Computed values

With DFT (PBEsol), we obtain for V$_5$Se$_2$S$_2$ [C2/m] a D(E) averaged from about 0.4 eV below to about 0.4 eV above E$_F$ of 0.669 states/eV per atom and an E$_{mix}$ (ref. V$_5$Se$_4$ and V$_5$S$_4$, both I4/m) of -4.553 meV atom⁻¹.